According to transition-state theory on rev-vdW-DF2//r2SCAN+rVV10, MoO2Cl2 adsorbed on a full inhibitor layer of pyrrole (bound by pyrrole → C4H4N* + ½ H2; 3.9 per nm²) on clean (100)-oriented TiN surface (1.78 nm² slab cell, gas phase at 10 Pa) (remark: not checked against measurements; the inhibitors move aside, over an unknown barrier; with estimated vibrations) has a log10 of the equilibrium fractional coverage by the intact molecule, ignoring reactions (400 °C) of -3.4.
At the transition-state theory on optB88-vdW//r2SCAN+rVV10 level, bis(dimethylamino)dimethylsilane adsorbed on non-crystalline SiO$_{2}$ with 4.1 surface OH groups per square nanometer (1.45 nm² slab cell, gas phase at 10 Pa) (remark: not checked against measurements; one patch of a glass that a learned potential made; the slab has a lower form) shows a log10 of the equilibrium fractional coverage by the intact molecule, ignoring reactions (250 °C) of -2.8.
According to transition-state theory on rev-vdW-DF2//r2SCAN+rVV10, tetrakis(dimethylamido)hafnium adsorbed on a full inhibitor layer of pivalic acid (bound by tBuCOOH + OH* → C5H9O2* + H2O; 3.3 per nm²) on non-crystalline HfO$_{2}$ with 6.7 surface OH groups per square nanometer (1.19 nm² slab cell, gas phase at 10 Pa) (remark: not checked against measurements; one patch of a glass that a learned potential made; with estimated vibrations) has a log10 of the equilibrium fractional coverage by the intact molecule, ignoring reactions (250 °C) of -10.8.
According to transition-state theory on optB88-vdW//r2SCAN+rVV10, RuO4 adsorbed on a full inhibitor layer of CF3COOH (bound by CF3COOH → C2O2F3* + ½ H2; 6.3 per nm²), less one molecule per cell, on bare Ru(0001) surface (1.57 nm² slab cell, gas phase at 10 Pa) (remark: not checked against measurements; it binds more strongly between the inhibitors; with estimated vibrations) has a log10 of the equilibrium fractional coverage by the intact molecule, ignoring reactions (250 °C) of -9.2.
At the transition-state theory on optB88-vdW//r2SCAN+rVV10 level, Mo(CO)6 adsorbed on a full inhibitor layer of butylphosphonic acid (bound by BuPO3H2 → PC4H10O3* + ½ H2; 5.4 per nm²), less one molecule per cell, on bare W(110) surface (1.48 nm² slab cell, gas phase at 10 Pa) (remark: not checked against measurements; the reference layer relaxed to a lower form; with estimated vibrations) shows a log10 of the equilibrium fractional coverage by the intact molecule, ignoring reactions (250 °C) of -6.5.
According to transition-state theory on HSE06-D3(BJ)//r2SCAN+rVV10, 1,3-diisopropylimidazol-2-ylidene adsorbed on amorphous Si$_{3}$N$_{4}$ with 4.3 NH$_{2}$ and 4.3 NH per 100 Å² of surface (2.33 nm² slab cell, gas phase at 10 Pa) (remark: not checked against measurements; one patch of a glass that a learned potential made; the slab has a lower form) has a log10 of the equilibrium fractional coverage by the intact molecule, ignoring reactions (250 °C) of -2.7.
At the transition-state theory on r2SCAN+rVV10 level, tricarbonyl(trimethylenemethane)ruthenium adsorbed on a full inhibitor layer of aniline (bound by aniline → aniline*; 1.8 per nm²), less one molecule per cell, on bare Pt(111) surface (1.67 nm² slab cell, gas phase at 10 Pa) (remark: not checked against measurements; with estimated vibrations) shows a log10 of the equilibrium fractional coverage by the intact molecule, ignoring reactions (250 °C) of 0.0.
According to transition-state theory on optB88-vdW//r2SCAN+rVV10, tetrakis(tert-butoxo)hafnium adsorbed on bare Mo(110) surface (1.54 nm² slab cell, gas phase at 10 Pa) (remark: not checked against measurements) has a log10 of the equilibrium fractional coverage by the intact molecule, ignoring reactions (250 °C) of 0.0.